With DD-RSH-CAM, we obtain for Zn on Y's site in YAG (Y3Al5O12) (Ia-3d) (remark: this charge state isn't settled) a distance between Zn and its nearest neighbor O in the +3 charge state of 1.98 Å and a displacement of Zn from the lattice site in charge state +3 of 0.74 Å.

Calculations on Zn on Hf's site in HfZrO4 (P21) (an ordered alloy) with DFT (r2SCAN) yield a distance between Zn and its nearest neighbor O in the +2 charge state of 1.94 Å and a displacement of Zn from the lattice site in charge state +2 of 0.47 Å.